DFT results

At the r2SCAN-D4//rev-vdW-DF2 level, the Ga(CH5N)H3 crystal (CH5N: SMILES CN) (C2/c molecular crystal with 4 formula units in the primitive unit cell) (remark: the same calculation in rev-vdW-DF2 missed its lab check on differences between like compounds; melting and decomposition are ignored; this method overstates metal-organics' vapor pressures, on average over tenfold) shows a log₁₀(P_sat/Pa) at 0 °C of 0.4, a log₁₀(P_sat/Pa) at 25 °C of 1.6, a log₁₀(P_sat/Pa) at 50 °C of 2.6, a log₁₀(P_sat/Pa) at 100 °C of 4.2 and an equilibrium sublimation temperature at p = 1 Torr of 312 K.
At the rev-vdW-DF2 level, solid Al(C5H7O3)3 (C5H7O3 has SMILES COC(=O)C=C(C)[O-]) (P-1 molecular crystal with 2 formula units in the primitive unit cell) (remark: this method missed its lab check on differences between like compounds; melting and decomposition are ignored; this method overstates metal-organics' vapor pressures, on average over tenfold; a very soft mode may overstate the entropy and pressure; this functional's sublimation energies depend on the pseudopotentials) shows a log₁₀(P_sat/Pa) at 25 °C of -3.7, a log₁₀(P_sat/Pa) at 75 °C of -0.2, a log₁₀(P_sat/Pa) at 125 °C of 2.4, a log₁₀(P_sat/Pa) at 175 °C of 4.4 and an equilibrium sublimation temperature at p = 1 Torr of 392 K.
At the rev-vdW-DF2 level, solid Pd(C8H8NO)2 (C8H8NO has SMILES CC([O-])=Cc1ccccn1) (P21/c molecular crystal with 2 formula units in the primitive unit cell) (remark: this method missed its lab check on differences between like compounds; melting and decomposition are ignored; this method overstates metal-organics' vapor pressures, on average over tenfold; this functional's sublimation energies depend on the pseudopotentials) shows a log₁₀(P_sat/Pa) at 25 °C of -7.3, a log₁₀(P_sat/Pa) at 150 °C of 0.2, a log₁₀(P_sat/Pa) at 200 °C of 2.0, a log₁₀(P_sat/Pa) at 250 °C of 3.5 and an equilibrium sublimation temperature at p = 1 Torr of 475 K.
According to PBE0-D4//rev-vdW-DF2, solid C6H18SSi2 (SMILES C[Si](C)(C)S[Si](C)(C)C) (C2/c molecular crystal with 2 formula units in the primitive unit cell) (remark: the same calculation in rev-vdW-DF2 missed its lab check on differences between like compounds; melting and decomposition are ignored) has a log₁₀(P_sat/Pa) at -25 °C of 1.2, a log₁₀(P_sat/Pa) at 25 °C of 3.6, a log₁₀(P_sat/Pa) at 75 °C of 5.3 and an equilibrium sublimation temperature at p = 1 Torr of 265 K.
At the r2SCAN-D4//rev-vdW-DF2 level, solid-state SbBr3 (molecular crystal, space group Pnma) (remark: the same calculation in rev-vdW-DF2 missed its lab check on differences between like compounds; melting and decomposition are ignored; the crystal's bond lengths may be wrong, to judge by measurements) shows a log₁₀(P_sat/Pa) at 25 °C of 3.1, a log₁₀(P_sat/Pa) at 75 °C of 4.7, a log₁₀(P_sat/Pa) at 125 °C of 5.8 and an equilibrium sublimation temperature at p = 1 Torr of 275 K.
At the PBE0-D4//rev-vdW-DF2 level, solid-state WSF4 (chain structure, space group Pca21, 8 formula units per primitive cell) (remark: the same calculation in rev-vdW-DF2 missed its lab check on differences between like compounds; melting and decomposition are ignored) shows a log₁₀(P_sat/Pa) at -50 °C of -2.8, a log₁₀(P_sat/Pa) at 0 °C of 0.3, a log₁₀(P_sat/Pa) at 25 °C of 1.5, a log₁₀(P_sat/Pa) at 50 °C of 2.4 and an equilibrium sublimation temperature at p = 1 Torr of 315 K.
At the rev-vdW-DF2 level, solid B3N3H6 (SMILES B1NBNBN1) (molecules packed in space group P43212, Z(primitive) = 4) (remark: this method missed its lab check on differences between like compounds; melting and decomposition are ignored; this functional's sublimation energies depend on the pseudopotentials) shows a log₁₀(P_sat/Pa) at -100 °C of -1.8, a log₁₀(P_sat/Pa) at -50 °C of 1.6, a log₁₀(P_sat/Pa) at 0 °C of 3.8, a log₁₀(P_sat/Pa) at 25 °C of 4.6 and an equilibrium sublimation temperature at p = 1 Torr of 233 K.
At the rev-vdW-DF2 level, solid Ru(C5Me5)(C5H7N2) (C5H7N2 has SMILES Cc1cc(C)[n-]n1) (molecules packed in space group P212121, Z(primitive) = 4) (remark: this method missed its lab check on differences between like compounds; melting and decomposition are ignored; this method overstates metal-organics' vapor pressures, on average over tenfold; a very soft mode may overstate the entropy and pressure; this functional's sublimation energies depend on the pseudopotentials) shows a log₁₀(P_sat/Pa) at 25 °C of -3.1, a log₁₀(P_sat/Pa) at 75 °C of -0.2, a log₁₀(P_sat/Pa) at 125 °C of 1.9, a log₁₀(P_sat/Pa) at 175 °C of 3.6 and an equilibrium sublimation temperature at p = 1 Torr of 403 K.
At the rev-vdW-DF2 level, solid-state Al2I6 (P21/c molecular crystal with 2 formula units in the primitive unit cell) (remark: this method missed its lab check on differences between like compounds; melting and decomposition are ignored; a very soft mode may overstate the entropy and pressure; this functional's sublimation energies depend on the pseudopotentials) shows a log₁₀(P_sat/Pa) at 25 °C of -4.7, a log₁₀(P_sat/Pa) at 125 °C of 0.4, a log₁₀(P_sat/Pa) at 175 °C of 2.1, a log₁₀(P_sat/Pa) at 225 °C of 3.5 and an equilibrium sublimation temperature at p = 1 Torr of 448 K.
At the r2SCAN-D4//rev-vdW-DF2 level, solid Mo(C2HF2N)(CO)5 (C2HF2N has SMILES [C-]#[N+]C(F)F) (hypothetical molecular crystal, P-1, primitive cell containing 2 f.u., structure prototype: the Cr analog) (remark: the same calculation in rev-vdW-DF2 missed its lab check on differences between like compounds; melting and decomposition are ignored; this method overstates metal-organics' vapor pressures, on average over tenfold; a very soft mode may overstate the entropy and pressure) shows a log₁₀(P_sat/Pa) at -75 °C of -3.7, a log₁₀(P_sat/Pa) at -25 °C of 1.0, a log₁₀(P_sat/Pa) at 25 °C of 4.0 and an equilibrium sublimation temperature at p = 1 Torr of 265 K.
According to PBE0-D4//rev-vdW-DF2, solid Co(C8H12)(C9H7) (C8H12 has SMILES CC1=C(C)C(C)=C1C, C9H7 has SMILES c1cc[c-]2cccc2c1) (molecules packed in space group P21, Z(primitive) = 2) (remark: the same calculation in rev-vdW-DF2 missed its lab check on differences between like compounds; melting and decomposition are ignored; this method overstates metal-organics' vapor pressures, on average over tenfold; a very soft mode may overstate the entropy and pressure) has a log₁₀(P_sat/Pa) at 25 °C of 1.1, a log₁₀(P_sat/Pa) at 75 °C of 3.3, a log₁₀(P_sat/Pa) at 125 °C of 5.0 and an equilibrium sublimation temperature at p = 1 Torr of 319 K.
According to rev-vdW-DF2, solid-state Cu(OAc) (structural motif: chains, space group: P21/m, formula units per primitive cell: 4) (remark: this method missed its lab check on differences between like compounds; melting and decomposition are ignored; this method overstates metal-organics' vapor pressures, on average over tenfold; a free molecule has an imaginary mode; this functional's sublimation energies depend on the pseudopotentials) has a log₁₀(P_sat/Pa) at 25 °C of -5.8, a log₁₀(P_sat/Pa) at 150 °C of 0.5, a log₁₀(P_sat/Pa) at 200 °C of 2.1, a log₁₀(P_sat/Pa) at 250 °C of 3.3 and an equilibrium sublimation temperature at p = 1 Torr of 475 K.
At the r2SCAN+rVV10//rev-vdW-DF2 level, solid W(dmamp)2(NtBu)2 (P-1 molecular crystal with 2 formula units in the primitive unit cell) (remark: the same calculation in rev-vdW-DF2 missed its lab check on differences between like compounds; melting and decomposition are ignored) shows a log₁₀(P_sat/Pa) at 25 °C of -4.9, a log₁₀(P_sat/Pa) at 100 °C of -0.3, a log₁₀(P_sat/Pa) at 150 °C of 1.9, a log₁₀(P_sat/Pa) at 200 °C of 3.6 and an equilibrium sublimation temperature at p = 1 Torr of 430 K.
According to rev-vdW-DF2, solid Ti(C8H11)Br3 (C8H11 has SMILES Cc1cc[c-](C)c1C) (P-1 molecular crystal with 2 formula units in the primitive unit cell) (remark: this method missed its lab check on differences between like compounds; melting and decomposition are ignored; this method overstates metal-organics' vapor pressures, on average over tenfold; this functional's sublimation energies depend on the pseudopotentials) has a log₁₀(P_sat/Pa) at 25 °C of -2.3, a log₁₀(P_sat/Pa) at 75 °C of 0.3, a log₁₀(P_sat/Pa) at 125 °C of 2.2, a log₁₀(P_sat/Pa) at 175 °C of 3.7 and an equilibrium sublimation temperature at p = 1 Torr of 395 K.
According to PBE0-D4//rev-vdW-DF2, solid-state GeBr4 (P21/c molecular crystal with 4 formula units in the primitive unit cell) (remark: the same calculation in rev-vdW-DF2 missed its lab check on differences between like compounds; melting and decomposition are ignored) has a log₁₀(P_sat/Pa) at -50 °C of -2.2, a log₁₀(P_sat/Pa) at 0 °C of 0.6, a log₁₀(P_sat/Pa) at 25 °C of 1.7, a log₁₀(P_sat/Pa) at 50 °C of 2.6 and an equilibrium sublimation temperature at p = 1 Torr of 310 K.
According to rev-vdW-DF2, solid Al(C2H6Te)Br3 (C2H6Te has SMILES C[Te]C) (molecular crystal, space group Pbcm, 4 formula units per primitive cell) (remark: this method missed its lab check on differences between like compounds; melting and decomposition are ignored; this method overstates metal-organics' vapor pressures, on average over tenfold; this functional's sublimation energies depend on the pseudopotentials) has a log₁₀(P_sat/Pa) at 25 °C of -2.2, a log₁₀(P_sat/Pa) at 75 °C of 0.4, a log₁₀(P_sat/Pa) at 125 °C of 2.4, a log₁₀(P_sat/Pa) at 175 °C of 3.9 and an equilibrium sublimation temperature at p = 1 Torr of 391 K.
According to PBE0-D4//rev-vdW-DF2, solid Li8(OtBu)8 (I-4 phase, molecular solid, 1 formula unit in each primitive cell) (remark: the same calculation in rev-vdW-DF2 missed its lab check on differences between like compounds; melting and decomposition are ignored; this method overstates metal-organics' vapor pressures, on average over tenfold; the crystal's structure is less sure, from a coarse mesh) has a log₁₀(P_sat/Pa) at 25 °C of -3.9, a log₁₀(P_sat/Pa) at 200 °C of 4.7, a log₁₀(P_sat/Pa) at 250 °C of 6.1, a log₁₀(P_sat/Pa) at 300 °C of 7.2 and an equilibrium sublimation temperature at p = 1 Torr of 402 K.
According to r2SCAN-D4//rev-vdW-DF2, solid Ta2Cl10 (molecular crystal, space group C2/m, 3 formula units per primitive cell) (remark: the same calculation in rev-vdW-DF2 missed its lab check on differences between like compounds; melting and decomposition are ignored) has a log₁₀(P_sat/Pa) at 25 °C of 3.1, a log₁₀(P_sat/Pa) at 75 °C of 4.8, a log₁₀(P_sat/Pa) at 125 °C of 6.1 and an equilibrium sublimation temperature at p = 1 Torr of 275 K.
At the r2SCAN-D4//rev-vdW-DF2 level, solid HgI2 (molecular crystal, space group Cmc21, 2 formula units per primitive cell) (remark: the same calculation in rev-vdW-DF2 missed its lab check on differences between like compounds; melting and decomposition are ignored) shows a log₁₀(P_sat/Pa) at 25 °C of -0.1, a log₁₀(P_sat/Pa) at 100 °C of 2.5, a log₁₀(P_sat/Pa) at 150 °C of 3.7, a log₁₀(P_sat/Pa) at 200 °C of 4.6 and an equilibrium sublimation temperature at p = 1 Torr of 361 K.
According to r2SCAN+rVV10//rev-vdW-DF2, solid In2(tmeda)(Me)6 (hypothetical molecular crystal, P21/c, primitive cell containing 2 f.u., structure prototype: the Ga analog) (remark: the same calculation in rev-vdW-DF2 missed its lab check on differences between like compounds; melting and decomposition are ignored; the real compound may be bridged, and far less volatile; a very soft mode may overstate the entropy and pressure) has a log₁₀(P_sat/Pa) at 25 °C of -2.3, a log₁₀(P_sat/Pa) at 75 °C of 0.8, a log₁₀(P_sat/Pa) at 125 °C of 3.1 and an equilibrium sublimation temperature at p = 1 Torr of 376 K.
At the r2SCAN-D4//rev-vdW-DF2 level, solid-state Re(CO)5Br (molecular solid, orthorhombic Pnma, 4 formula units per unit cell) (remark: the same calculation in rev-vdW-DF2 missed its lab check on differences between like compounds; melting and decomposition are ignored; this method overstates metal-organics' vapor pressures, on average over tenfold) shows a log₁₀(P_sat/Pa) at 0 °C of -0.9, a log₁₀(P_sat/Pa) at 25 °C of 0.5, a log₁₀(P_sat/Pa) at 50 °C of 1.7, a log₁₀(P_sat/Pa) at 100 °C of 3.6 and an equilibrium sublimation temperature at p = 1 Torr of 334 K.
At the r2SCAN-D4//rev-vdW-DF2 level, solid In2(C2H7N2)2(Me)4 (C2H7N2 has SMILES CN(C)[NH-]) (molecular lattice, sp. gr. P-1, primitive-cell Z = 1, hypothetical packing borrowed from the Ga congener) (remark: the same calculation in rev-vdW-DF2 missed its lab check on differences between like compounds; melting and decomposition are ignored; this method overstates metal-organics' vapor pressures, on average over tenfold; the real compound may be bridged, and far less volatile) shows a log₁₀(P_sat/Pa) at 0 °C of -0.2, a log₁₀(P_sat/Pa) at 25 °C of 1.2, a log₁₀(P_sat/Pa) at 50 °C of 2.5, a log₁₀(P_sat/Pa) at 100 °C of 4.5 and an equilibrium sublimation temperature at p = 1 Torr of 316 K.
According to r2SCAN-D4//rev-vdW-DF2, the Ga(C4H10O)Cl3 crystal (C4H10O: SMILES CCOCC) (hypothetical molecular crystal, P21/c, primitive cell containing 4 f.u., structure prototype: the Al analog) (remark: the same calculation in rev-vdW-DF2 missed its lab check on differences between like compounds; melting and decomposition are ignored; this method overstates metal-organics' vapor pressures, on average over tenfold) has a log₁₀(P_sat/Pa) at 25 °C of 1.1, a log₁₀(P_sat/Pa) at 75 °C of 3.2, a log₁₀(P_sat/Pa) at 125 °C of 4.7 and an equilibrium sublimation temperature at p = 1 Torr of 321 K.
According to r2SCAN+rVV10//rev-vdW-DF2, solid Y(C5HMe4)3 (C5HMe4 has SMILES Cc1c(C)c(C)[cH-]c1C) (R-3 molecular crystal with 2 formula units in the primitive unit cell) (remark: the same calculation in rev-vdW-DF2 missed its lab check on differences between like compounds; melting and decomposition are ignored) has a log₁₀(P_sat/Pa) at 25 °C of -9.8, a log₁₀(P_sat/Pa) at 200 °C of 0.1, a log₁₀(P_sat/Pa) at 250 °C of 1.7, a log₁₀(P_sat/Pa) at 300 °C of 3.1 and an equilibrium sublimation temperature at p = 1 Torr of 537 K.
According to r2SCAN+rVV10//rev-vdW-DF2, solid Ga2(NMe2)4(Me)2 (molecular solid with P21/c symmetry, 4-formula-unit primitive cell, idealized ordered version of a disordered crystal) (remark: the same calculation in rev-vdW-DF2 missed its lab check on differences between like compounds; melting and decomposition are ignored) has a log₁₀(P_sat/Pa) at 25 °C of -2.0, a log₁₀(P_sat/Pa) at 75 °C of 0.8, a log₁₀(P_sat/Pa) at 125 °C of 2.9 and an equilibrium sublimation temperature at p = 1 Torr of 379 K.
At the PBE0-D4//rev-vdW-DF2 level, solid gallium 2,4-pentanedionate (Ga(C5H7O2)3) (hypothetical molecular crystal, P21/c, primitive cell containing 4 f.u., structure prototype: the Al analog) (remark: the same calculation in rev-vdW-DF2 missed its lab check on differences between like compounds; melting and decomposition are ignored; this method overstates metal-organics' vapor pressures, on average over tenfold; a very soft mode may overstate the entropy and pressure) shows a log₁₀(P_sat/Pa) at 25 °C of -1.4, a log₁₀(P_sat/Pa) at 75 °C of 1.7, a log₁₀(P_sat/Pa) at 125 °C of 4.1, a log₁₀(P_sat/Pa) at 175 °C of 5.9 and an equilibrium sublimation temperature at p = 1 Torr of 355 K.
At the PBE0-D4//rev-vdW-DF2 level, solid Mo2Cl10 (molecular crystal, space group P-1, 1 formula unit per primitive cell) (remark: the same calculation in rev-vdW-DF2 missed its lab check on differences between like compounds; melting and decomposition are ignored; the crystal has an imaginary mode; the crystal's vibrations may need more k-points; the crystal's electronic state is unsure) shows a log₁₀(P_sat/Pa) at 25 °C of 0.8, a log₁₀(P_sat/Pa) at 75 °C of 2.9, a log₁₀(P_sat/Pa) at 125 °C of 4.4, a log₁₀(P_sat/Pa) at 175 °C of 5.5 and an equilibrium sublimation temperature at p = 1 Torr of 328 K.
According to PBE0-D4//rev-vdW-DF2, solid Ga2(tmeda)(Me)6 (P21/c molecular crystal with 2 formula units in the primitive unit cell) (remark: the same calculation in rev-vdW-DF2 missed its lab check on differences between like compounds; melting and decomposition are ignored; this method overstates metal-organics' vapor pressures, on average over tenfold; a very soft mode may overstate the entropy and pressure) has a log₁₀(P_sat/Pa) at 25 °C of -0.5, a log₁₀(P_sat/Pa) at 50 °C of 0.9, a log₁₀(P_sat/Pa) at 100 °C of 3.2, a log₁₀(P_sat/Pa) at 150 °C of 5.0 and an equilibrium sublimation temperature at p = 1 Torr of 347 K.
According to r2SCAN-D4//rev-vdW-DF2, solid Cr(C8H10)(CO)3 (C8H10 has SMILES Cc1cccc(C)c1) (P21/m molecular crystal with 2 formula units in the primitive unit cell) (remark: the same calculation in rev-vdW-DF2 missed its lab check on differences between like compounds; melting and decomposition are ignored; this method overstates metal-organics' vapor pressures, on average over tenfold) has a log₁₀(P_sat/Pa) at 25 °C of -1.0, a log₁₀(P_sat/Pa) at 50 °C of 0.3, a log₁₀(P_sat/Pa) at 100 °C of 2.4, a log₁₀(P_sat/Pa) at 150 °C of 4.0 and an equilibrium sublimation temperature at p = 1 Torr of 366 K.
According to rev-vdW-DF2, solid Ru(C5H4Br)(C5H5) (C5H4Br has SMILES Brc1ccc[cH-]1) (P21/m molecular crystal with 2 formula units in the primitive unit cell) (remark: this method missed its lab check on differences between like compounds; melting and decomposition are ignored; this method overstates metal-organics' vapor pressures, on average over tenfold; this functional's sublimation energies depend on the pseudopotentials) has a log₁₀(P_sat/Pa) at 25 °C of -0.5, a log₁₀(P_sat/Pa) at 75 °C of 1.8, a log₁₀(P_sat/Pa) at 125 °C of 3.6 and an equilibrium sublimation temperature at p = 1 Torr of 356 K.
At the r2SCAN+rVV10//rev-vdW-DF2 level, solid-state VOF3 (layered P21/c structure, 4 f.u. per primitive cell) (remark: the same calculation in rev-vdW-DF2 missed its lab check on differences between like compounds; melting and decomposition are ignored; the volume may be wrong, to judge by measurements) shows a log₁₀(P_sat/Pa) at -150 °C of -15.5, a log₁₀(P_sat/Pa) at -100 °C of -6.6, a log₁₀(P_sat/Pa) at -50 °C of -1.7, a log₁₀(P_sat/Pa) at 25 °C of 2.5 and an equilibrium sublimation temperature at p = 1 Torr of 291 K.
According to r2SCAN+rVV10//rev-vdW-DF2, solid Cu(C13H25N2)(C8H18Si2) (C13H25N2 has SMILES CC(=CC(C)=NCC(C)C)[N-]CC(C)C, C8H18Si2 has SMILES C[Si](C)(C)C#C[Si](C)(C)C) (molecular crystal, space group P-1, 2 formula units per primitive cell) (remark: the same calculation in rev-vdW-DF2 missed its lab check on differences between like compounds; melting and decomposition are ignored; a very soft mode may overstate the entropy and pressure) has a log₁₀(P_sat/Pa) at 25 °C of -5.6, a log₁₀(P_sat/Pa) at 100 °C of -0.7, a log₁₀(P_sat/Pa) at 150 °C of 1.7, a log₁₀(P_sat/Pa) at 200 °C of 3.5 and an equilibrium sublimation temperature at p = 1 Torr of 434 K.